Calculations on europium magnesium antimonide (EuMg5Sb4) (P-3m1) with r2SCAN+rVV10 yield an average volume per atom of 27.5 Å³/atom.
Calculations on hafnium cobalt arsenide (Hf2CoAs) (P2_1/m) with r2SCAN yield an average volume per atom of 17.1 Å³/atom.
With r2SCAN, we obtain for TiTaGe2Sb2 (P4mm) an average volume per atom of 18.9 Å³/atom.
Calculations on YRh2GeSi (P4/nmm) with r2SCAN yield an average volume per atom of 16.9 Å³/atom.
With r2SCAN+rVV10, we obtain for strontium thorium zirconium arsenide (Sr3Th2ZrAs6) (C2/m) an average volume per atom of 27.8 Å³/atom.
With r2SCAN+rVV10, we obtain for Rb3AgMg2Cl9 (P-3m1) an average volume per atom of 25.3 Å³/atom.
Calculations on thallium chromium ruthenium oxide (TlCrRuO6) (P312) with r2SCAN yield an average volume per atom of 11.7 Å³/atom.
Calculations on Hf2CTe (R3m) with r2SCAN yield an average volume per atom of 17.5 Å³/atom.
Calculations on copper cadmium iron oxide (Cu3CdFe4O12) (Im-3) with r2SCAN+U yield an average volume per atom of 9.9 Å³/atom.
Calculations on scandium hafnium phosphide (Sc2HfP) (Cmcm) with r2SCAN yield an average volume per atom of 19.7 Å³/atom.
Calculations on Sr2NAt (R-3m) with r2SCAN+rVV10 yield an average volume per atom of 27.6 Å³/atom.
Calculations on radium osmium oxide (Ra3OsO6) (I4/m) with r2SCAN yield an average volume per atom of 17.8 Å³/atom.